Formula & Case & Method & Remark & Work function with the adsorbate [eV] \\
\hline
bare cubic TaN(100), distorted & intact adsorbed W(CO)6, coverage 0.65 per nm² & r2SCAN on r2SCAN+rVV10 geometries & the thin slab distorts; the surface is metastable, as it has a lower form; a lower magnetic state wasn't used & 4.24 \\